Simulation summary

crystal; symmetry; case; method; remark; result
4H-SiC; No. 186; V(C)–V(Si) pair, 4H polytype, charge -1, spin 1/2, on the quasi-cubic site of C and the quasi-cubic site of Si, about Cs symmetry, nucleus: C with 4 Si at 1.88 to 1.90 Å, 2.93 Å from the atom with the most spin, mean of 2 alike; r2SCAN on HSE06 geometries; in a test radical the isotropic part was over 25% off the all-electron value; "isotropic ¹³C hyperfine coupling a 16.6 MHz; axial ¹³C hyperfine coupling b (A∥ = a + 2b) 4.49 MHz"
amorphous Ta2O5 with 4.7 OH per nm²; -; "reaction [C5H7O2]* + Ru(EtCp)2 → EtCp* + [C5H7O2]Ru(EtCp)* (Ru(EtCp)2 = bis(ethylcyclopentadienyl)ruthenium) at a full inhibitor layer of acetylacetone (enol) (bound by Hacac + OH* → C5H7O2* + H2O; 3.1 per nm²), 1.27 nm² cell"; r2SCAN+rVV10; "not checked against measurements; a higher saddle may lie on the way; crowded by its periodic images; from a constrained structure, not a true saddle; one patch of a glass that a learned potential made; the constraint may raise the top; the slab has a lower form"; activation barrier (from the adsorbed state) 4.31 eV
gas-phase dissociative electron attachment e⁻ + AlMe2(OiPr) → AlMe2⁻ + OiPr; -; -; ωB97M-V//ωB97X-D3(BJ); not checked against measurements; thermochemical threshold energy at 0 K 4.21 eV
a-Al2O3 functionalized with OH at 7.2 groups/nm²; -; "surface Al atom (bonded to 5 O, and to N of the adsorbate; 1.9 Å below the adsorbate-free surface's top heavy atom) beside intact adsorbed pyridine, 0.90 nm⁻² coverage"; r2SCAN ΔSCF on r2SCAN+rVV10 geometries; "one small patch, and a learned potential made the glass; the surface is metastable, as it has a lower form"; "core-level Al 2p3/2 binding-energy shift (relative to the substrate's own line) 0.48 eV; initial-state part of the Al 2p3/2 shift (relative to the substrate's own line) 0.45 eV; final-state (screening) part of the Al 2p3/2 shift (relative to the substrate's own line) 0.03 eV"
gas-phase ion-pair formation e⁻ + GaH3(thf) → GaH2(thf)⁺ + H⁻ + e⁻; -; thf: tetrahydrofuran; B2GP-PLYP-D3(BJ)//ωB97X-D3(BJ); not checked against measurements; thermochemical threshold energy at 0 K 8.09 eV
non-crystalline SiO2 carrying 4.1 fluorine atoms per nm² of surface; -; "surface Si atom (bonded to F and 2 O, and to C of the adsorbate; 1.5 Å below the adsorbate-free surface's top heavy atom) beside reacted AlMe3 (split into C2H6Al (on F and O) and CH3 (on Si)), 0.69 nm⁻² coverage"; r2SCAN ΔSCF on r2SCAN+rVV10 geometries; "its lab check passed, but had no case like this; one small patch, and a learned potential made the glass; the surface is metastable, as it has a lower form; other products may be lower"; "core-level Si 2p3/2 binding energy (from the vacuum level of the adsorbate-free surface, calibrated to one measured line) 108.86 eV; core-level Si 2p3/2 binding-energy shift (relative to the substrate's own line) -0.64 eV; initial-state part of the Si 2p3/2 shift (relative to the substrate's own line) -0.71 eV; final-state (screening) part of the Si 2p3/2 shift (relative to the substrate's own line) 0.07 eV"
S substituting for Sc at the Σ3 (112)[1-10] symmetric tilt grain boundary in L12 Al3Sc; -; 1.22 solute atoms per nm²; r²SCAN; -; "shortest S-Al distance 2.40 Å; shortest S-Sc distance 2.56 Å; Bader charge of the S solute -1.65 e; expansion normal to the boundary, relative to the clean one 0.11 Å"
aqueous cleavage of the Si-B bond of Si(OH)3-BH3⁻ (a cluster model of boron-doped silicon) by OH⁻; -; 3 further explicit waters, etchant at 1 mol/L, a second alternative to the lowest path found, direct path with no adduct; ωB97M-V/SMD//B3LYP-D4; "this method missed its lab check; continuum solvation is poor at so high a charge"; Gibbs energy barrier at 25 °C (largest rise from the reactants or any minimum reached first) 161.5 kJ/mol
the Σ59 (553)[1-10] symmetric tilt grain boundary in bcc Mo; -; -; r²SCAN; this method missed its lab check; "grain boundary energy 2.148 J/m²; excess volume per area 0.25 Å"
gas-phase dissociative ionization e⁻ + SiHMe(OEt) → SiMe(OEt) + H⁺ + 2 e⁻; -; -; PBE0-D3(BJ)//ωB97X-D3(BJ); not checked against measurements; thermochemical threshold energy at 0 K 15.98 eV
gas-phase reaction ZrI3 → ZrI2 + I; -; -; a collision-limit estimate on CCSD(T)//PBE0-D3(BJ); "not checked against measurements; a ground state's spin is unsure"; "log10 of an upper bound on the high-pressure rate constant in s⁻¹ (200 °C) -23.3; log10 of an upper bound on the high-pressure rate constant in s⁻¹ (300 °C) -16.2; log10 of an upper bound on the high-pressure rate constant in s⁻¹ (400 °C) -11.3"
Si(110), with one H on each top Si atom; -; etch step (*Si)(*SiH)2SiH + HBr(g) → (*SiH)2SiHBr + *SiH (HBr breaking the Si-Si back bond), 1.25 nm² cell; r2SCAN+rVV10; -; "change in the cell's outward dipole (at the transition state, from the surface before the step) -0.32 e Å; Hirshfeld charge of the reacting Br atom (at the transition state) -0.11 e; Hirshfeld charge of the reacting H atom (at the transition state) -0.02 e; change in the cell's outward dipole (with the products adsorbed, from the surface before the step) -0.13 e Å"
Al3Zr; No. 221; N(i); GGA-PBEsol; not checked against measurements; "formation energy relative to that of N's most stable site (extreme Al-rich limit, where a native defect costs no energy) 0.30 eV; formation energy relative to that of N's most stable site (extreme Zr-rich limit, where a native defect costs no energy) 0.00 eV; formation energy relative to that of N's most stable site (chemical potentials midway between their two extremes) 0.00 eV"
CrB-type WB; -; -; RPBE + Boltzmann transport; the same calculation in r2SCAN missed its lab check; "phonon-limited resistivity at 295 K (along a) 18.2 μΩ cm; phonon-limited resistivity at 295 K (along b) 13.8 μΩ cm; phonon-limited resistivity at 295 K (along c) 12.9 μΩ cm; phonon-limited resistivity at 295 K (averaged over directions) 14.7 μΩ cm"
splitting of CHCHCHCHCH* into co-products CHCHCH* and C2H2* on the (111) face of copper; -; -; harmonic transition-state theory on rev-vdW-DF2; this method missed its lab check on barriers; "log10 of the forward rate constant in s⁻¹ (200 °C) -0.9; log10 of the forward rate constant in s⁻¹ (300 °C) 1.5; log10 of the forward rate constant in s⁻¹ (400 °C) 3.3; log10 of the backward rate constant in s⁻¹ (300 °C, per site at unit coverages) 7.8"
pristine C54 TiSi2(001); -; Br atom (bonded to H, and to Ti of the surface) of intact adsorbed HBr, 0.64 nm⁻² coverage; r2SCAN ΔSCF on r2SCAN+rVV10 geometries; "not checked against measurements; the thin slab distorts; the surface is metastable, as it has a lower form; at best metastable, as a reacted form is lower"; "core-level Br 3d5/2 binding-energy shift (relative to Br bonded to H in gaseous HBr, after adding the adsorbate-free surface's work function) -2.46 eV; initial-state part of the Br 3d5/2 shift (relative to Br bonded to H in gaseous HBr, after adding the adsorbate-free surface's work function) 1.10 eV; final-state (screening) part of the Br 3d5/2 shift (relative to Br bonded to H in gaseous HBr, after adding the adsorbate-free surface's work function) -3.56 eV"
Ni-terminated δ-Ni2Si(100) with W substituted for one Si atom 3.1 Å below the surface; -; lattice parameters b < a < c; rev-vdW-DF2; "this method missed its lab check on pure metals; reference state: metastable, as a structure with a displaced host atom lies lower"; segregation energy (from the like site 3.5 Å deep, negative if this site is favored) 0.07 eV
gallium zinc oxide (amorphous, 1 Ga per 2 Zn); -; "O atom (bonded to 1 Ga and 2 Zn; 1.73 Å from the defect) at interstitial H (charge +1; as a hydroxyl; nearest metals Ga at 2.4 Å, Zn at 2.4 Å, Zn at 2.4 Å, Zn at 2.7 Å and Zn at 2.9 Å)"; r²SCAN; "such values missed their lab check; a learned potential made the glass; includes a lasting rearrangement of the glass"; "quadrupole coupling C_Q of ¹⁷O 3.60 MHz; field-gradient asymmetry η 0.65"
B-doped wurtzite GaN with B on 16.7% of cation sites; -; film orientation (0001), -3% biaxial strain, Ga40B8N48 simulation cell, one quasi-random structure; GGA-PBEsol; the same calculation in r2SCAN+rVV10 missed its lab check; "optical permittivity perpendicular to c 5.57; optical permittivity along c 6.17"
hydrogen-covered (100) face of Si0.5Ge0.5 (2×1 phase, one H bound to each dimer atom); -; band of the bend of GeH bonded to three Si (2 modes per cell), slab model with a cell area of 1.2 nm²; rev-vdW-DF2; "not checked against measurements; one random arrangement of the alloy"; infrared intensity (per cell, field normal to the surface) 0.3 km/mol
wurtzite GaN; P63mc; Fe on Ga's site, charge -1, spin 2, about Cs symmetry; HSE; -; "net spin on all the Fe atoms 3.64 electrons; net spin on all the Ga atoms 0.07 electrons; net spin on all the N atoms 0.28 electrons"
low-density amorphous InGaZnO4 (5.24 g/cm³); -; "In atom (bonded to 6 O; 3.83 Å from the defect) at an O vacancy holding two H (charge 0; as two H on metals; the missing O was bonded to 2 Ga and 1 Zn; nearest metals Ga at 1.9 Å, Zn at 2.1 Å, Ga at 2.2 Å, In at 3.4 Å and Ga at 3.7 Å)"; r²SCAN; "not checked against measurements; a learned potential made the glass; with the core hole its sign may differ"; "initial-state In 1s binding-energy shift (relative to its element's mean in the defect-free film) -0.05 eV; initial-state In 1s binding-energy shift (relative to the same atom without the defect) 0.02 eV"
clean (010) face of orthorhombic NiSi (Pnma, shortest axis b); -; "surface Ni atom (bonded to 4 Si, and to C of the adsorbate; 0.2 Å above the adsorbate-free surface's top heavy atom) beside intact adsorbed Mo(CO)6, 0.89 nm⁻² coverage"; r2SCAN on r2SCAN+rVV10 geometries; "the thin slab distorts; the surface is metastable, as it has a lower form; at best metastable, as a reacted form is lower; a bond of the surface opens"; "Bader charge of Ni (ground state) -0.22 e; Bader charge of Ni (with the core hole, counting its charge) 0.05 e"
single gas-phase pair of neutral C and Tc atoms; -; zero of energy at infinitely separated atoms, lowest electronic state obtained; scalar-relativistic LDA; not checked against measurements; "interaction energy (0.45 Å apart) 724.0 eV; interaction energy (0.5 Å apart) 534.9 eV; interaction energy (0.6 Å apart) 303.8 eV; interaction energy (0.7 Å apart) 173.3 eV; interaction energy (0.8 Å apart) 97.08 eV; interaction energy (0.9 Å apart) 51.84 eV"
an interstitial O2 molecule in amorphous In-Ga-Zn oxide (In:Ga:Zn = 10:1:1); -; at a site beside a void where it rests at charge 0 as a triplet O2 molecule, with O bonded to no metal, and O bonded to no metal; HSE; "a learned potential made the glass; not checked against measurements, and a related check on crystals missed; one site in one model; includes a lasting rearrangement of the glass"; effective correlation energy U 0.35 eV
amorphous In-Ga-Zn-O (In:Ga:Zn = 1:1:4); -; random O atom, without defects; r2SCAN with a full core hole; "such values missed their lab check; a learned potential made the glass"; "scatter (1σ) of the centroid of the O K-edge absorption (over 32 sites) 0.29 eV; centroid of the O K-edge absorption (over 528 to 548 eV, with 1 eV broadening, calibrated to ZnO's measured peak, mean over the 6 sites where it's bonded to 1 Ga and 2 Zn) 538.62 eV; centroid of the O K-edge absorption (over 528 to 548 eV, with 1 eV broadening, calibrated to ZnO's measured peak, mean over the 4 sites where it's bonded to 1 Ga and 3 Zn) 538.79 eV; centroid of the O K-edge absorption (over 528 to 548 eV, with 1 eV broadening, calibrated to ZnO's measured peak, mean over the 4 sites where it's bonded to 1 In, 1 Ga and 1 Zn) 538.51 eV; centroid of the O K-edge absorption (over 528 to 548 eV, with 1 eV broadening, calibrated to ZnO's measured peak, mean over the 4 sites where it's bonded to 1 In and 3 Zn) 538.60 eV; centroid of the O K-edge absorption (over 528 to 548 eV, with 1 eV broadening, calibrated to ZnO's measured peak, mean over the 4 sites where it's bonded to 4 Zn) 538.69 eV"
gas-phase ion-pair formation e⁻ + SnHEt → SnH⁻ + C2H5⁺ + e⁻; -; -; ωB97M-V//ωB97X-D3(BJ); not checked against measurements; thermochemical threshold energy at 0 K 9.01 eV
bare Co(0001) slab; -; "C atom (in C6H15NSi; bonded to 3 H and C; one of 4 alike) of reacted SiH3(NiPr2) (split into C6H15NSi (on Co) and 2 × H (on Co)), 1.19 nm⁻² coverage"; r2SCAN ΔSCF on r2SCAN+rVV10 geometries; "not checked against measurements; other products may be lower"; initial-state part of the C 1s shift (relative to C bonded to 3 H and C in gaseous SiH3(NiPr2), after adding the adsorbate-free surface's work function) 1.17 eV
ferroelectric orthorhombic HfO2; -; V(O), O site with 4 Hf ligands, mean bond length 2.18 Å, net spin moment 0 μB when the charge is +2 and 1 μB when it is +1, metastable geometry at charge +1; r²SCAN; such values missed their lab check; "relaxation energy (charge +2, from the geometry of charge +1) 1.32 eV; Huang Rhys factor (charge +2, from the geometry of charge +1) 61; effective phonon energy (charge +2, along the +2/+1 configuration coordinate) 18 meV; relaxation energy (charge +1, from the geometry of charge +2) 1.38 eV; Huang Rhys factor (charge +1, from the geometry of charge +2) 57; effective phonon energy (charge +1, along the +2/+1 configuration coordinate) 20 meV"
La-doped rutile TiO2 with 2 La replacing Ti and 2 interstitial Li per 8 formula units; -; lowest arrangement found, stress-free, space group Ima2, the ideal rutile cell's axes a ≤ b; r2SCAN+rVV10; "this method missed its lab check; the cell is polar, so this may be a frozen ferroelectric's response; undoped rutile TiO2 comes out much too soft"; "soft-mode frequency along a 62 cm-1; soft-mode frequency along b 62 cm-1; soft-mode frequency along c 160 cm-1; soft-mode share of the ionic permittivity along a 0.25; soft-mode share of the ionic permittivity along b 0.25; soft-mode share of the ionic permittivity along c 0.18"
the gas-phase dissociation AsOBr2⁺ (rearranged) → AsOBr + Br⁺; -; -; ωB97M-V//ωB97X-D3(BJ); not checked against measurements; dissociation energy at 0 K 3.54 eV
interstitial H2 in a-InGaZnO with In:Ga:Zn = 5:1:6; -; mean over sites next to voids; HSE06 + transition-state theory with r2SCAN prefactors; "a learned potential made the glass; not checked against measurements"; "log10 of the lowest-barrier hop's rate per second (charge 0, from H2 to one H on metal and a hydroxyl, at 100 °C) 7.5; log10 of the lowest-barrier hop's rate per second (charge 0, from H2 to one H on metal and a hydroxyl, at 250 °C) 8.8; log10 of the lowest-barrier hop's rate per second (charge 0, from H2 to one H on metal and a hydroxyl, at 400 °C) 9.5"